DFT results

Calculations on the reaction O-H* + Y(MeCp)3 → O-Y(MeCp)2* + MeCpH (Y(MeCp)3 = tris(methylcyclopentadienyl)yttrium) at a full inhibitor layer of aniline (bound by aniline + OH* → C6H6N* + H2O; 4.2 per nm²), less one molecule per cell, on amorphous HfO2 with 6.7 OH per nm² (1.19 nm² cell) with HSE06-D3(BJ)//r2SCAN+rVV10 (remark: not checked against measurements; a surface atom is drawn up, over an unknown barrier; one patch of a glass that a learned potential made) yield a reaction energy (from the separated reactants to the adsorbed products) of 1.20 eV.
With RPBE//r2SCAN+rVV10, we obtain for the reaction C4H12NSi* → CH3* + C3H9NSi* at a full inhibitor layer of bis(dimethylamino)dimethylsilane (bound by SiMe2(NMe2)2 → SiC4H12N* + C2H6N*; 1.1 per nm²) on TiN(100) (clean surface) (1.78 nm² cell) (remark: r2SCAN+rVV10 missed its lab check on layers' densities and losses; the products may lie far above their lowest places) a reaction energy (to the adsorbed products) of 1.54 eV.
Calculations on the reaction [C4H12NSi]* + RuCpEt(CO)2 → [C4H12NSi]Ru(C5H5)Et(CO)* + CO (RuCpEt(CO)2 = dicarbonyl(cyclopentadienyl)(ethyl)ruthenium) at a full inhibitor layer of bis(dimethylamino)dimethylsilane (bound by SiMe2(NMe2)2 + H* → SiC4H12N* + C2H7N; 2.1 per nm²), less one molecule per cell, on amorphous SiO2 with 4.1 OH/nm² (1.45 nm² cell) with HSE06-D3(BJ)//r2SCAN+rVV10 (remark: not checked against measurements; one patch of a glass that a learned potential made; the reference layer relaxed to a lower form; the slab has a lower form) yield a reaction energy (from the separated reactants to the adsorbed products) of 1.06 eV and a reaction energy (from the separated reactants to the separated products) of 1.28 eV.